Calculated properties

Task: estimate the harmonic transition-state theory on rev-vdW-DF2 result for the reaction CH3F* → CH3* + F* on Co(0001) (remark: this method missed its lab check on barriers; the barrier may be too low, as DFT didn't follow the whole path).
Answer: log10 of the forward rate constant in s⁻¹ at 200 °C 2.7, log10 of the forward rate constant in s⁻¹ at 300 °C 4.5, log10 of the forward rate constant in s⁻¹ at 400 °C 5.9, log10 k_b (s⁻¹ per site, unit coverages) at 300 °C -4.9 and log10 of the reactive sticking coefficient at 300 °C -8.1

Q: What does PBEsol on r2SCAN geometries give for Bi replacing Nb (Bi_Nb) in NbC (No. 225) (remark: not checked against measurements; the ideal crystal is unstable in this method)?
A: The dissolution energy of Bi with elemental bulk Bi and Nb as reference states is 7.42 eV.

Q: What does HSE06 hybrid DFT give for the C-Ta pair (C_O–Ta_Hf) in monoclinic HfO2 (charge -2, spin 1/2, on the O site with 4 Hf at a mean 2.20 Å, about C1 symmetry, nucleus: O with 2 Hf at 2.03 to 2.11 Å and 1 Ta at 2.08 Å, 2.08 Å from the atom with the most spin)?
A: The ¹⁷O hyperfine coupling (A_xx + A_yy + A_zz)/3 is 4.56 MHz, the ¹⁷O anisotropic HFCC A_aniso (A∥ = A_iso + 2A_aniso) is -2.93 MHz, the eQV_zz/h at the ¹⁷O nucleus is -1.68 MHz, the EFG asymmetry parameter η is 0.85, the spin-up minus spin-down electron count in the atom's Voronoi cell is 0.043 electrons and the l = 0 projected spin population in the atom's PAW sphere is -0.001 electrons.

Task: estimate the r2SCAN+rVV10 result for zinc blende AlN with Be on 12.5% of the cation sites and Ti on 12.5% of the cation sites (stress-free, one quasi-random Al36Be6Ti6N48 cell) (remark: not checked against measurements).
Answer: ΔE vs. wurtzite (B4) 30.8 meV per formula unit

Task: estimate the HSE06 hybrid DFT result for Os replacing Al (Os_Al) in AlN (q = -1, S = 1, approx. C3v).
Answer: total spin population on the Al atoms 0.20 electrons, total spin population on the N atoms 0.46 electrons and total spin population on the Os atoms 1.34 electrons

Task: estimate the ωB97M-V//ωB97X-D3(BJ) result for the gas-phase dissociative ionization e⁻ + Hf(NMe2)3(OMe) → Hf(NMe2)2(OMe) + NMe2⁺ (rearranged) + 2 e⁻ (remark: not checked against measurements).
Answer: thermodynamic energy threshold E_thr at 0 K 9.85 eV

Task: estimate the HSE06 on r2SCAN geometries result for an O atom (bonded to 1 In and 2 Ga; 3.90 Å from the defect) at an O vacancy with one H 4.1 Å away (charge +1; as H on metal; the missing O was bonded to 3 Ga; the metals nearest to the vacant site are Ga at 2.2 Å, Ga at 2.6 Å, Ga at 2.9 Å, Ga at 3.1 Å and Ga at 3.1 Å) in amorphous indium gallium oxide with an atomic In:Ga ratio of 1:5 (remark: such values missed their lab check; a learned potential made the glass).
Answer: C_Q(¹⁷O) 6.60 MHz

Task: estimate the RPBE on rescaled r2SCAN geometries result for oxygen trapped by the nitrogen vacancy in MoN (No. 62) (O adjacent to 6 Mo and 3 N, including the cost of creating the vacancy, H2O as O source with H2 as by-product, elemental reservoir for the removed N) (remark: not checked against measurements; the defect's cell may have distorted, which slightly raises its energy).
Answer: E_sol (no ZPE) 1.38 eV and zero-point-corrected dissolution energy (zero-point term from r²SCAN) 1.16 eV

Q: What does HISS give for the B-C pair (B_Si–C_Si) in β-Si3N4 (μ_tot(q = 0) = 1 μB, μ_tot(q = -1) = 0 μB, q = 0 in a metastable atomic configuration) (remark: the pair isn't bound at some charges; such barriers missed their lab check, and real ones can be far lower)?
A: The E_b (Marcus), hole capture, q = -1 is 0.02 eV.

Q: What does r2SCAN+rVV10 give for Ir/Au(111) (single adatom, 1.5% biaxial compression) (remark: functionals disagree on its spin)?
A: The adatom–surface-atom exchange energy is -1.932 eV.

Q: What does r2SCAN meta-GGA give for a Zn atom (bonded to 4 O; 3.13 Å from the defect) at an O vacancy holding one H (charge +1; as H on metal; the missing O was bonded to 2 Ga and 2 Zn; nearest metals Ga at 1.8 Å, Ga at 1.9 Å, Zn at 2.5 Å, Zn at 2.7 Å and Zn at 3.3 Å) in amorphous In-Ga-Zn oxide (In:Ga:Zn = 1:1:4) (remark: such values missed their lab check; a learned potential made the glass; includes a lasting rearrangement of the glass; the sign means little, as η is near 1)?
A: The ⁶⁷Zn quadrupolar coupling constant C_Q is 22.1 MHz and the EFG asymmetry parameter η is 0.90.

Task: estimate the r2SCAN+rVV10 result for the reaction ZnEt2 → ZnEt* + Et* (dissociative adsorption) on bare RuO2(110) facet (periodic surface cell, 1.18 nm²) (remark: not checked against measurements; r2SCAN+rVV10's magnetism here may be an artefact).
Answer: ΔE_ads before reaction (negative if bound) -1.69 eV, ΔE_rxn from the separated reactants to the product -2.50 eV and reaction energy ΔE, separated reactants → product, at the most favorable site found -3.33 eV

Q: What does RPBE//r2SCAN+rVV10 give for the reaction Si3H8(g) + H* → Si2H5* + SiH4(g) (exchange with a surface group; the molecule's Si atom gives one of its own H atoms to the leaving group, and takes the surface's) at a surface Sn atom next to Ge on H-covered Ge(001)-2×1 (2.56 nm² cell) (remark: not checked against measurements)?
A: The ΔE_ads before reaction (negative if bound) is 0.43 eV, the reaction energy ΔE, separated reactants → separated products is -0.32 eV, the ΔE_rxn from the separated reactants to the adsorbed products, prior to desorption is -0.11 eV and the ΔE_des of the gaseous product is -0.21 eV.

Q: What does RPBE-D3//r2SCAN+rVV10 give for acetic acid adsorbed on fluorinated bixbyite Y2O3(111), with 9.3 F per nm² (adsorbed without dissociation, 0.52/nm²) (remark: not checked against measurements; one of several forms of this termination; at best metastable, as a reacted form is lower in r2SCAN+rVV10)?
A: The adsorption energy (negative if bound) is -0.88 eV.

Q: What does optB88-vdW//rev-vdW-DF2 give for the reaction Zr(CH3O)(MeCp)2(CH3)(g) + 3 Al(CH3)3(g) → ZrAl3(s) + 11/3 cyclo[C(CH2)CHCHCHCH](g) + CO(g) + 25/2 H2(g) (remark: this method missed its lab check, putting depositions too far uphill)?
A: The electronic reaction energy ΔE_r is 12.75 eV, the thermodynamic driving force as ΔG of reaction at 200 °C, each gas at 1 bar is 3.72 eV, the thermodynamic driving force as ΔG of reaction at 300 °C, each gas at 1 bar is 2.31 eV and the thermodynamic driving force as ΔG of reaction at 400 °C, each gas at 1 bar is 0.88 eV.

Task: estimate the r2SCAN ΔSCF on r2SCAN+rVV10 geometries result for a C atom (bonded to H, 2 C and Ru; one of 6 alike) of intact adsorbed Ru(EtCp)2 on structurally distorted (100)-oriented cubic TaN with a bare surface (at a coverage of 0.65/nm²) (remark: not checked against measurements; the thin slab distorts; the surface is metastable, as it has a lower form; a lower magnetic state wasn't used; partly dissociated, with a bond stretched by over 18%; the slab is probably too thin, so it may be 0.4 eV off; a bond of the surface opens).
Answer: initial-state part of the C 1s shift (relative to C bonded to H, 2 C and Ru in gaseous Ru(EtCp)2, a mean over 6 such atoms, after adding the adsorbate-free surface's work function) 0.05 eV

Task: estimate the ωB97M-V/SMD//B3LYP-D4 result for the first intermediate in the aqueous cleavage of the Si-Si bond of SiH(NH2)2-SiH3 (a cluster model of silicon-rich nitride) by F⁻ (3 further explicit waters, etchant at 1 mol/L, associative path; at this point: adduct).
Answer: bond order (Wiberg) of the Si–Si linkage to the departing fragment 0.88, q_IAO(central Si) 1.19 e, IAO charge on the leaving Si 0.27 e and Wiberg bond index of the newly formed Si–F bond 0.35

Q: What does HSE06 hybrid DFT give for a Ga dangling bond (backed by three N) near the interface of SiO2 on the polar faces of Al0.25Ga0.75N (0.6 Å into the Al0.25Ga0.75N from interface 1, the metal face, (0001), of Al0.25Ga0.75N against SiO2, total charge 0, reaction: among the atoms of Ga-H + H2O, a step that breaks Ga-H, Ga-O and O-H and forms Al-O, Ga-O and H-H) (remark: one path at one site in one model; may include a change elsewhere in the stack; not checked against measurements)?
A: The E_FS − E_IS is 1.04 eV.

Q: What does HSE06 on r2SCAN geometries give for a Zn atom (bonded to 4 O at 1.93 to 2.04 Å) (the lower in coupling of 2 such) in amorphous Ga-Zn oxide (Ga:Zn = 1:2) (defect-free, quenched sample 4) (remark: such values missed their lab check; a learned potential made the glass)?
A: The ⁶⁷Zn quadrupolar coupling constant C_Q is -14.9 MHz.

Q: What does rev-vdW-DF2 give for the reaction RuCp2* + H* → Ru(Cp)* + CpH* on Ru(10-15) precovered with 11.8 H per nm² (cell cross-section 1.69 nm^2) (remark: the barrier may be far too high, as the path may not begin at the reactant's lowest pose; the barrier may be too low, as DFT didn't follow the whole path; DFT didn't follow the whole path)?
A: The r(Ru···C) of the scissile bond in the transition structure is 2.16 Å, the C–H distance in the transition state, forming bond is 1.55 Å, the magnitude of the TS imaginary frequency with the slab atoms held fixed is 889 cm⁻¹, the q_ads(TS), net Bader charge is -0.45 e and the zero-point energy correction to the forward activation energy is -0.09 eV.

Q: What does r2SCAN meta-GGA give for an In atom (bonded to 5 O; 3.45 Å from the defect) at interstitial H (charge -1; as H on metal; nearest metals Zn at 1.7 Å, In at 2.2 Å, In at 2.4 Å, Zn at 3.1 Å and In at 3.1 Å) in amorphous indium zinc oxide with an atomic In:Zn ratio of 5:1 (remark: such values missed their lab check, which had only other elements; a learned potential made the glass; usually not the lowest form at this charge; includes a lasting rearrangement of the glass)?
A: The nuclear quadrupole interaction constant C_Q(¹¹⁵In) is 187 MHz and the EFG asymmetry parameter η is 0.38.

Task: estimate the CCSD(T)//ωB97X-D3(BJ) result for the gas-phase dissociative ionization e⁻ + SiMe3(OiPr) → SiMe2(OiPr)⁺ + CH3 + 2 e⁻ (remark: not checked against measurements).
Answer: thermodynamic energy threshold E_thr at 0 K 9.83 eV

Task: estimate the rev-vdW-DF2 result for the dissociation of adsorbed CH2C(CH)CH2 into adsorbed CH2C(CH)CH and H on the Al/Ru-terminated RuAl(110) surface.
Answer: r(C···H) of the scissile bond in the transition structure 1.61 Å, magnitude of the TS imaginary frequency with the slab atoms held fixed 846 cm⁻¹, q_ads(TS), net Bader charge -1.26 e and zero-point energy correction to the forward activation energy -0.15 eV

Q: What does G0W0@ωB97X-D3(BJ)//ωB97X-D3(BJ) give for gaseous GeH3(OiPr) (name: isopropoxygermane) (remark: not checked against measurements)?
A: The binding energy of the occupied level numbered 13 from the HOMO, degenerate sets counted once is 22.6 eV, the binding energy of the occupied level numbered 14 from the HOMO, degenerate sets counted once is 24.5 eV and the binding energy of the occupied level numbered 15 from the HOMO, degenerate sets counted once is 30.4 eV.